- amorphous SiO2 surface with an OH density of 4.1 nm⁻², reaction [C5H8O2]H* + RuO4 → [C5H8O2]ORuO2(OH)* at a full inhibitor layer of pivalic acid (bound by tBuCOOH + OH* → C5H9O2* + H2O; 2.8 per nm²), supercell area of 1.45 nm²: rev-vdW-DF2//r2SCAN+rVV10 (remark: not checked against measurements; one patch of a glass that a learned potential made; the slab has a lower form) transition-state energy (relative to the separated reactants) 0.93 eV, activation barrier (from the adsorbed state) 1.38 eV, reaction energy (from the separated reactants to the adsorbed products) -0.89 eV
- tetragonal (P42/nmc) HfO2 with Ce on 6.25% of the cation sites, clamped to the polar phase's (001) plane at -1% biaxial strain, in its own lowest orientation, one quasi-random Hf30Ce2O64 cell: r2SCAN+rVV10 (remark: not checked against measurements) shortest edge of the pseudocubic cell 4.996 Å, middle edge of the pseudocubic cell 5.093 Å, longest edge of the pseudocubic cell 5.199 Å
- zinc-blende Si0.5Ge0.5, F at an interstitial site (F_i), an ordered alloy, charge 0, spin 1/2, about Cs symmetry, nucleus: Ge with 4 Si at 2.38 to 2.41 Å, 3.27 Å from the atom with the most spin, mean of 2 alike: DD-PBE0 on HSE06 geometries (remark: this charge is never the stable one) net spin on the atom (in its Voronoi cell) 0.016 electrons
- Mo-doped monoclinic HfO2 (P21/c) with 6.25% of cation sites doped and charge-compensating cation vacancies on 3.12% of cation sites, unstressed, disorder represented by a single Hf29Mo2O64 quasirandom cell: r2SCAN+rVV10 (remark: not checked against measurements) Hill bulk modulus 176 GPa, Hill shear modulus 97 GPa
- nitrogen substituting for oxygen in amorphous InGaZnO4 generated with a cooling rate of 270 K/ps, at an O site with original Zn–O bonds of 1.87 and 1.98 Å and In–O bonds of 2.08 and 2.22 Å: HISS (remark: a learned potential made the glass; not checked against measurements, and a related check on crystals missed; a single hole may be bound too weakly; one site in one model; includes a lasting rearrangement of the glass) transition level below conduction band (+1/0) 1.15 eV, transition level above valence band (+1/0) 2.04 eV
- Ge–O bond cleavage in Ge(OH)F2-OGe(OH)3 (a cluster model of GeO2) by HF in aqueous solution, explicit solvation by 3 further H2O, 1 mol dm⁻³ etchant, by an associative mechanism: ωB97M-V/C-PCM//B3LYP-D4 (remark: this method missed its lab check) Gibbs energy barrier at 25 °C (largest rise from the reactants or any minimum reached first, even off the path) 50.8 kJ/mol, log10 of the Eyring rate per bond in s⁻¹ (25 °C, 1 mol/L of etchant) 3.9
- HfAl (space group Cmcm, orthorhombic), 0.2 at% Al above stoichiometry: RPBE + dilute-defect thermodynamics (remark: the same calculation in r2SCAN missed its lab check on diffusion in compounds; a lower path may exist) effective activation energy at 300 °C of diffusion by the Al antisite-vacancy pair, formation plus migration (along c) 3.50 eV, effective activation energy at 300 °C of diffusion by the divacancy, formation plus migration (along c) 4.98 eV
- clean copper (111) surface, reaction [C2H3O2]* + AlMe2(OiPr) → Me* + [C2H3O2]AlMe(OiPr)* (AlMe2(OiPr) = isopropoxodimethylaluminium) at a full inhibitor layer of acetic acid (bound by AcOH → C2H3O2* + ½ H2; 6.7 per nm²), less one molecule per cell,, A = 1.48 nm², P = 10 Pa: transition-state theory on rev-vdW-DF2//r2SCAN+rVV10 (remark: not checked against measurements; the product can fall back, so it assumes a further step that takes 1 s; with estimated vibrations) log10 of the net rate per site in s⁻¹, ignoring competing reactions (150 °C) 2.8, log10 of the net rate per site in s⁻¹, ignoring competing reactions (250 °C) 1.9, log10 of the net rate per site in s⁻¹, ignoring competing reactions (350 °C) 0.4
- IrCp(CO) adsorbed on Ir(111): r2SCAN+rVV10//rev-vdW-DF2 (remark: the same calculation in rev-vdW-DF2 missed its lab check) formation energy (against Ir(s), CH4(g), H2O(g) and H2(g)) 6.47 eV
- the gas-phase dissociative electron attachment e⁻ + CH2NMe2 → NMe2 + CH2⁻, parent molecule: dimethylaminomethyl radical: r2SCAN-D4//ωB97X-D3(BJ) (remark: not checked against measurements) thermochemical threshold energy at 0 K 3.29 eV
- monoclinic HfO2 (space group P21/c), interstitial Co, net spin 1 μB at charge -2 and 0 μB at charge -3: DD-r2SCAN (remark: one charge is never the lowest (negative U); may be a broken-symmetry spin state) mass-weighted displacement ΔQ between the charge states (-2/-3) 2.90 amu^½ Å, largest displacement of an atom between the charge states (-2/-3) 0.15 Å
- elementary step cyclo[C(CHCH3)CHCHCHCH]* + O* -> cyclo[C(CHCH2)CHCHCHCH]* + OH* on the Ru(10-11) surface: optB88-vdW//rev-vdW-DF2 (remark: the same calculation in rev-vdW-DF2 missed its lab check) activation barrier from the separately adsorbed reactants 1.28 eV
- (0001)-oriented β-phase Si3N4 with surface densities of 6.0 F/nm² and 6.0 NH/nm², onto which 4.0 HF/nm² have then adsorbed, cell area 1.50 nm²: r2SCAN+rVV10 (remark: a rebuilt layer, which a real surface needn't reach) mean Bader charge before the modification (lifted surface Si bonded to 1 F of the added atoms) 3.27 e, mean Bader charge after the modification (lifted surface Si bonded to 1 F of the added atoms) 3.30 e, mean length of the intact back bonds to N before the modification (lifted surface Si bonded to 1 F of the added atoms) 1.704 Å, mean length of the intact back bonds to N after the modification (lifted surface Si bonded to 1 F of the added atoms) 1.703 Å
- tantalum disilicide (space group P6222, hexagonal), fluorine displaced off-center from the silicon lattice site: GGA-PBEsol (remark: not checked against measurements) formation energy relative to that of F's most stable site (extreme Ta-rich limit, where a native defect costs no energy) 0.00 eV, formation energy relative to that of F's most stable site (extreme Si-rich limit, where a native defect costs no energy) 2.78 eV, formation energy relative to that of F's most stable site (chemical potentials midway between their two extremes) 0.00 eV
- GaP grown pseudomorphically on Si(001), Si atom (bonded to 4 Si at 2.35 to 2.36 Å; 2.7 Å into the Si from the interface) in a stack: HSE (remark: one small model of the interface) intrinsic-atomic-orbital (IAO) charge of Si (ground state) 0.02 e
- 4H-SiC(0001), with one H on each top Si atom, after adsorbing 4.1 HCl per nm², reaction HCl(g) → HCl(surface, split or whole), cell area 0.98 nm²: RPBE//r2SCAN+rVV10 (remark: r2SCAN+rVV10 missed its lab check on metals; a rebuilt layer, which a real surface needn't reach; on the hexagonally stacked one of this polytype's two terraces) mean reaction energy (from zero up to this coverage) -0.17 eV, mean reaction energy (from 3.1 per nm² up to this coverage) -0.37 eV